Computed values

r²SCAN predicts that the point defect Y_Sn in orthorhombic Ca2SnO4 (calcium orthostannate) in Pbam, No. 55 (substitution level 1/4) has a net spin magnetic moment per cell of 1 Bohr magnetons and a maximum local spin moment of 0.336 Bohr magnetons.
AM05 gives Re substituting for Sn in SnS2 in I41/amd (1 in 8) a net spin magnetic moment per cell of 2.947 Bohr magnetons and a maximum local spin moment of 1.802 Bohr magnetons.
mBEEF gives the point defect F_i× in orthorhombic ordered Hf0.5Ti0.5Se2 in Imma, No. 74 (supercell size: 24 atoms) (remark: doubtful) a net spin magnetic moment per cell of 0.442 Bohr magnetons and a maximum local spin moment of 0.150 Bohr magnetons.
LDA predicts that the point defect Pb_Al (site 2 of 2) in monoclinic KAlS2 in C2, No. 5 (substitution level 1/8) has a net spin magnetic moment per cell of 0.998 Bohr magnetons and a maximum local spin moment of 0.179 Bohr magnetons.
r2SCAN+rVV10 gives the point defect V_Mn× in tetragonal Cu2MnSiS4 in I-42m, No. 121 (supercell size: 32 atoms) a net spin magnetic moment per cell of 13 Bohr magnetons and a maximum local spin moment of 4.308 Bohr magnetons.
r2SCAN+rVV10 predicts that the point defect Ti_Al in orthorhombic ordered Ga0.75Al0.25P0.75Sb0.25 in Amm2, No. 38 (substitution level 1/4) has a net spin magnetic moment per cell of 1 Bohr magnetons and a maximum local spin moment of 0.745 Bohr magnetons.
HLE17 predicts that the point defect Cl_O in a sheet of TeO3 (tellurium trioxide) (substitution level 1/24) (remark: doubtful) has a net spin magnetic moment per cell of 0.500 Bohr magnetons and a maximum local spin moment of 0.062 Bohr magnetons.
r²SCAN predicts that the point defect V_Co× in trigonal CoPtF6 in P-31c, No. 163 (supercell size: 48 atoms) has a net spin magnetic moment per cell of 17 Bohr magnetons and a maximum local spin moment of 2.907 Bohr magnetons.
r2SCAN-L gives the point defect Au_Zr in monoclinic zirconium dioxide in P21/c, No. 14 (substitution level 1/8) a net spin magnetic moment per cell of 1 Bohr magnetons and a maximum local spin moment of 0.349 Bohr magnetons.
HSE06 predicts that the point defect Zn_Ga (site 2 of 2) in trigonal ordered Sc0.375Ga0.25Al0.375N in P3m1, No. 156 (substitution level 1/6) (remark: doubtful: the k-mesh, or the interpolation on it, may be too coarse) has a net spin magnetic moment per cell of 1 Bohr magnetons.
OFR2 predicts that the point defect Na_La in rhombohedral MgLa2GeO6 in R-3, No. 148 (substitution level 1/8) has a net spin magnetic moment per cell of 1.96 Bohr magnetons and a maximum local spin moment of 0.118 Bohr magnetons.
r²SCAN predicts that the point defect Na_Mg (site 1 of 2) in trigonal Mg2SiO4 (magnesium orthosilicate) in P-3m1, No. 164 (substitution level 1/12) has a net spin magnetic moment per cell of 1 Bohr magnetons and a maximum local spin moment of 0.061 Bohr magnetons.